Calculated properties

Q: What does AM05 give for the (10-10) surface plane of Zr6SnBi2 in P-62m, no. 189 (t_film = 6.7 Å) (remark: doubtful: it includes the strain energy of another functional's geometry)?
A: The specific surface energy is 1.46 J/m^2.

Q: What does PET-OMat-S (machine-learned potential) give for the (010) surface plane of Pt3Si in C2/m, no. 12 (t_film = 3.9 Å)?
A: The specific surface energy is 1.56 J/m^2.

Task: estimate the EAM (force field) result for the (100) surface plane of W2CoPt in I4/mmm, no. 139 (t_film = 7.5 Å).
Answer: specific surface energy 2.45 J/m^2

Q: What does DFT-r2SCAN give for the (100) surface plane of CdZnS2 in P-4m2, no. 115 (t_film = 13.8 Å)?
A: The specific surface energy is 0.48 J/m^2.

Task: estimate the vdW-DF-C09 result for the (11-20) surface plane of Mg4CdTe5 in R3m, no. 160 (t_film = 4.6 Å) (remark: doubtful: it includes the strain energy of another functional's geometry).
Answer: specific surface energy 0.43 J/m^2

Q: What does DFT-HSE06 give for the (11-20) surface of HfTiNi2Si2 in R3m (6.0 Å film) (remark: doubtful: it includes the strain energy of another functional's geometry)?
A: The specific surface energy is 2.58 J/m^2.

Task: estimate the PET-OMat-S (machine-learned potential) result for the (10-10) surface plane of Hf3Rh2PdAl3 in P-62m, no. 189 (t_film = 6.2 Å).
Answer: specific surface energy 1.85 J/m^2

Q: What does DFT-PBEsol give for the (110) surface plane of Zr2Pt2AlBi in I-42d, no. 122 (t_film = 8.9 Å)?
A: The specific surface energy is 1.75 J/m^2.

Q: What does DFT (LDA) give for the (100) surface of LaSnSe in P4/nmm (12.5 Å film) (remark: doubtful: it includes the strain energy of another functional's geometry)?
A: The specific surface energy is 0.99 J/m^2.

Task: estimate the SOGGA result for the (110) surface plane of Ag4Cu in P4/mmm, no. 123 (t_film = 8.1 Å) (remark: doubtful: it includes the strain energy of another functional's geometry).
Answer: specific surface energy 1.27 J/m^2

Task: estimate the r2SCAN+SOC result for the (10-10) surface plane of Ca3STe2 in P63/mmc, no. 194 (t_film = 3.7 Å).
Answer: specific surface energy 0.69 J/m^2

Q: What does DFT-PBEsol give for the (10-10) surface plane of NbMn2 Laves phase (t_film = 4.1 Å)?
A: The specific surface energy is 3.30 J/m^2.